Calculated properties

formula, symmetry, method, remark, excess enthalpy over a mechanical mixture of Cmcm BaNiGe2 and Cmcm BaNiSi2 [meV atom⁻¹]
BaNiSiGe, "Pm, #6", DFT-r2SCAN, doubtful: the reference from which the result counts may be unsound, 4.750
Ba4Ni4SiGe7, Cm, DFT-r2SCAN, doubtful: the reference from which the result counts may be unsound, 5.443